Calculated properties

Formula, Symmetry, Method, Remark, Result
ZnCrF5, "C2/c, No. 15", r2SCAN+U, elastically unstable, stiffness matrix element C44 1.2 GPa; stiffness matrix element C55 59.3 GPa; stiffness matrix element C66 11.8 GPa; stiffness matrix element C15 42.2 GPa; stiffness matrix element C25 -6.8 GPa; stiffness matrix element C35 -10.4 GPa
CaYIrGe2, "C2/m, No. 12", r2SCAN meta-GGA, -, stiffness matrix element C46 22.1 GPa